Simulation summary

We ran r2SCANh on Zr2Sr3O7 (I4/mmm) (remark: without LO-TO splitting) and found that its ω_max(Γ) is 734 1/cm.